DFT results

Calculations on triclinic ZrCdAu6Se4S2 (P1) with GGA-PBEsol yield an energy of mixing from Au6CdZrSe6 and Au6CdZrS6 in the R3 structure of 8.021 meV/atom.